Simulation summary

According to HSE06+D3(BJ), a substitutional Sr impurity at the La site in La2SnI2 in R-3m (1 of 14 replaced) has a substitution energy E_sub of 0.69 eV.
According to PET-OMat-S+D3(BJ) (machine-learned potential), Rb2Pt4SeS5 in Cm has an incompressibility of 32 GPa.